- titanium dioxide (#62), (001) face, 9.1 Å film: HSE theoretical band gap 3.9 eV [experimental value: bulk TiO2 (phase not stated): band gap 3.0 eV (298 K)]